Simulation summary

Pb substituting for Ga (Pb_Ga) (site 2 of 3) in trigonal Ga3Al5N8 (space group P3m1) (16.7% Pb doping) was studied in GGA-PBEsol, where its lattice constant a equals 3.160 Å, its cell parameter along the c axis equals 20.70 Å, its mean dopant-site bond length (CN = 4) equals 2.269 Å and its per-atom volume change ΔV/V0 equals 3.567 %.
Within GGA-PBE, the neutral Ge vacancy (V_Ge) (site 3 of 3) in triclinic SnGe3SeTe3 (space group P1) (-1% biaxial strain in the (001) plane of the ordered structure, 32-atom supercell, referenced to the pure elements) (remark: doubtful) is found to have a formation enthalpy of 0.2 eV.
The (110) surface of zinc-blende InP (space group F-43m) (8.4 Å film) was studied in HSE06@PBE, where its ionization energy equals 5.6 eV. Experiment gives it an ionisation energy of 5.77 eV (single crystal, (110) face, 1x1 surface).
N substituting for C (site 2 of 5) in SiC (space group P3m1) (1 in 20) was studied in RPBE (remark: doubtful: it includes the strain energy of another functional's geometry), where its substitution energy equals -0.1 eV.
Within rev-vdW-DF2, a nanosheet of monoclinic Ge2Sb4S3Te5 (space group Pm) (1-layer slab) is found to have a ΔEf of -0.1 eV/atom.
Within GGA-PBE, Br substituting for Se in Zr2As3Se (space group P4mm) (1 in 4) is found to have a DOS within ~0.4 eV of EF of 0.281 states/eV per atom.
RuSi2 (space group Fm-3m) was studied in SevenNet-0 (machine-learned potential), where its volume equals 15 A^3/atom.
Within HSE, the neutral Te vacancy (V_Te) (3-fold site) in a sheet of Sb2Te3 (35-atom host supercell) (remark: doubtful) is found to have a calculated max. energy gap near EF of 0.489 eV.
Within DFT-LDA, Ta substituting for Nb (Ta_Nb) in rhombohedral NaNbO3 (space group R3c) (1 out of 8) is found to have a lattice constant a of 5.427 Å, a cell parameter along the c axis of 13.56 Å, a mean dopant-site bond length (CN = 6) of 1.975 Å and a per-atom volume change ΔV/V0 of 0.000 %.
The (010) surface of MgV2O6 (space group C2/m) (6.9 Å film) was studied in BLYP, where its conduction band minimum below the vacuum level equals 4.4 eV.
a monoclinic SnGe2STe2(010) slab (space group Cm) (8.4 Å thin film) was studied in WC, where its calculated band gap Eg equals 0.8 eV.
Within rev-vdW-DF2, a nanosheet of monoclinic In2SeS (space group Pm) (2-layer-thick film) is found to have an ionization energy of 6.1 eV.